Calculated properties

Crystal	Space group	System	Theory	Surface energy [J/m2]
CaAu6	C2/c	(11-2) surface	DFT-r2SCAN	1.00